DFT results

ordered Hf<sub>0.5</sub>Zr<sub>0.5</sub>O<sub>2</sub> (Pc, no. 7), complex of a C dopant on an O site and a Ta dopant on a Hf site, alloy with ordered site occupancies, energetically preferred defect structure taken separately for each charge by HSE06 (remark: its two charges lie on unlike sites or axes; not checked against measurements) → (3+/1−) defect level above the top of the valence band 2.86 eV, pressure coefficient of the (+3/-1) charge transition level with respect to the valence band edge -3 meV/GPa, linear pressure coefficient of E<sub>CBM</sub> − ε(+3/-1) 14 meV/GPa
second transition state (TS2) of Hf–N bond cleavage by HF in water, HfF<sub>3</sub>–NHHf(OH)<sub>3</sub> cluster model of the oxidised hafnium nitride surface, 3 further explicit waters, etchant at 1 mol/L, a path on which the metal first binds the new group; at this point: Hf-N breaks by B3LYP-D4/C-PCM → Hf–N(leaving group) distance 3.480 Å, magnitude of the imaginary wavenumber 54 cm⁻¹
ZnInGaO4 (R3m), Sc on Zn's site, ordered model, charge +1, no free-carrier scattering, 1e20 defects/cm³ by r²SCAN + T-matrix and Boltzmann transport (remark: this method missed its lab check on dopants that give free carriers; the defect's scattering is probably a little low; the real, disordered material conducts heat much less well) → lattice contribution to the thermal conductivity in the c direction at room temperature 16.8 W/(m K)
the aqueous cleavage of the Si-N bond of Si(NH2)(OH)2-NH2 (a cluster model of silicon nitride) by H2F3⁻, 3 further explicit waters, etchant at 1 mol/L, associative path by PBE0-D3(BJ)/SMD//B3LYP-D4 (remark: this method missed its lab check) → free energy of the pre-reaction complex with respect to the isolated reactants at 25 °C -19.1 kJ/mol, free energy of TS1 (Si–F formation with H transfer) relative to the isolated reactants at 25 °C 18.8 kJ/mol, ΔG of the first intermediate (adduct) vs. separated reactants at 25 °C -34.3 kJ/mol, free energy of intermediate 2 (an adduct) with respect to the isolated reactants at 25 °C -37.9 kJ/mol, relative Gibbs energy of TS2 (Si-N cleavage and H transfer, 25 °C, separated reactants = 0) -21.6 kJ/mol, ΔG(separated reactants → product complex) at 25 °C -69.9 kJ/mol